Simulation summary

Formula	Symmetry	Theory	Width of the hyperbolic frequency range [eV]	Mean ε2 over 800–2500 nm (interband only, no Drude term)
La2YIn	I4/mmm, tetragonal	r2SCAN meta-GGA	0.00	38
Sr2ScPt7P3	I-4m2, tetragonal	r2SCAN meta-GGA	0.00	33
LaPdAu	P-62m, hexagonal	r2SCAN meta-GGA	0.00	33
Ta3RhPt2	P4/mmm, tetragonal	r2SCAN meta-GGA	0.00	31
Sr5Pt2Ga5	C2/m	r2SCAN meta-GGA	0.00	30
MoPd3	R-3m, rhombohedral	r2SCAN meta-GGA	0.00	55
MoPd6Cu	P4/mmm, tetragonal	r2SCAN meta-GGA	0.00	65
Li6AuSn	R-3m, rhombohedral	r2SCAN meta-GGA	0.20	19
Pd5In6	Immm, orthorhombic	r2SCAN meta-GGA	0.00	41
MnRh3Al2	P4/mmm, tetragonal	r2SCAN meta-GGA	0.00	33
Ag5BrCl5	C2/m, monoclinic	r2SCAN meta-GGA	1.35	3.2
LaMgIn4O8	R3m, rhombohedral	r2SCAN meta-GGA	0.00	1.2
Ca4RuIn	C2/c	r2SCAN meta-GGA	0.00	33
EuZn5	P6/mmm, hexagonal	r2SCAN meta-GGA	0.00	38
Sr2In7Ga	P-4m2	r2SCAN meta-GGA	0.26	28
SrAcPd2	Amm2, orthorhombic	r2SCAN meta-GGA	0.00	20
Ca2Ge2Sb	P4/mbm, tetragonal	r2SCAN+rVV10	0.00	25
CaRh2B2N	I4/mmm, tetragonal	r2SCAN meta-GGA	0.24	12
Ca2Rh3Si	P6_3/mmc, hexagonal	r2SCAN meta-GGA	0.00	43
La3Ni3In8	C2/m, monoclinic	r2SCAN meta-GGA	0.00	39
LaMgAu4Zn2	R-3m, rhombohedral	r2SCAN meta-GGA	0.00	47
Mg8Mn	I4/mmm	r2SCAN meta-GGA	0.00	59
WCrRuPt	Pmmm	r2SCAN meta-GGA	0.00	58
Ca2Pd6BiSb	C2/m, monoclinic	r2SCAN meta-GGA	0.00	31
Rb2In7Bi	P-4m2, tetragonal	r2SCAN meta-GGA	0.00	23
CrSbSe2	R-3m, rhombohedral	r2SCAN meta-GGA	0.68	6.0
Sr2CaMg3	P4/mmm, tetragonal	r2SCAN meta-GGA	0.00	13
SrCa2Au6	Immm, orthorhombic	r2SCAN meta-GGA	0.00	17
Zr2VPd	P4/mmm, tetragonal	r2SCAN meta-GGA	0.00	47
La2Pd4CuGe3	P-4m2, tetragonal	r2SCAN meta-GGA	0.00	31
MgRh2PdC	P4/mmm, tetragonal	r2SCAN meta-GGA	0.00	38
YTaN2	R-3m, rhombohedral	r2SCAN meta-GGA	0.10	35